Calculated properties

Compound  Symmetry  Theory  Γ-point spin-phonon shift [cm⁻¹]  Minimum zone-centre optical phonon frequency over the two magnetic orderings [cm⁻¹]
Mo7Cr8SbF48  R-3  r2SCAN+U  11  46